Formula, Space group, Case, Method, Remark, Result
"V/1H-MoSe2 free-standing monolayer with one Se2 double vacancy, both Se atoms of a column removed (one V atom)", -, where the adatom comes to rest, r²SCAN+rVV10, -, Bader charge on the V atom 0.82 e; Hirshfeld spin moment of V 1.41 μ_B; net spin moment 1 μ_B; minimum V–Mo separation 2.49 Å
one V atom on free-standing monolayer 1H-WSe2 with one W vacancy, -, where it lands from above, r²SCAN+rVV10, -, Bader charge on the V atom 1.16 e; Hirshfeld spin moment of V 2.56 μ_B; net spin moment 1 μ_B; minimum V–Se separation 2.35 Å
V atom dissolved interstitially in amorphous SiO2, -, "defect charge +2, energetically preferred site of each cell, arithmetic mean over cells", r2SCAN, a learned potential made the glass, Bader charge on the V atom 1.56 e; net spin moment 3 μ_B
"pristine monolayer hexagonal BN (h-BN), free-standing, with a single vanadium atom on it", -, where the adatom comes to rest, r²SCAN+rVV10, -, Bader charge on the V atom 0.22 e; Hirshfeld spin moment of V 4.43 μ_B; net spin moment 5 μ_B; minimum V–N separation 2.25 Å
single V atom on freestanding 1H-WS2 monolayer with two adjacent S vacancies in the top S layer, -, adatom binding site reached from the lower side, r²SCAN+rVV10, -, Bader charge on the V atom 1.12 e; Hirshfeld spin moment of V 3.01 μ_B; net spin moment 3 μ_B; minimum V–S separation 2.34 Å; minimum V–W separation 2.96 Å
Al, Fm-3m, "cleavage through a sheet of V on Al sites in the (111) plane, 3.63 V per nm² or 1 per 4 primitive cells of the plane, neutral cell, cut between atomic planes 2.30 Å apart, with V in the crystal before cleaving", r2SCAN, -, Bader charge on V 0.34 e; nearest V–Al separation 2.782 Å; magnetic moment on the V atom 1.54 μ_B; dilation normal to the plane of the sheet -0.06 Å
NiAl, Pm-3m, "V on Ni's site at the antiphase boundary on (110), with a shift of 1/2[1-11], after sliding sideways from the ideal structure", r2SCAN, -, "Bader charge on V at the site closest to the fault plane 0.13 e; d_min(V–X) at the site nearest the fault plane, X = any neighboring atom 2.537 Å; vanadium Bader net charge away from the fault (bulk-like site) 0.01 e; shortest bond length of V in the bulk-like region away from the fault 2.561 Å; ΔV_rel at a site remote from the fault plane 6.5 Å³"